Q: What does r²SCAN on HSE06 geometries give for the complex formed by gallium incorporated on the aluminum sublattice and zinc incorporated on the aluminum sublattice in wurtzite AlN (P6$_{3}$mc, No. 186) (charge 0, spin 1/2, about Cs symmetry, nucleus: N with 4 Al at 1.89 to 1.90 Å, 2.92 Å from the atom with the most spin, mean of 2 alike) (remark: in a test radical the isotropic part was over 25% off the all-electron value)?
A: The ¹⁴N isotropic hyperfine coupling constant is 3.40 MHz and the ¹⁴N anisotropic hyperfine constant b (A∥ = a + 2b) is 2.57 MHz.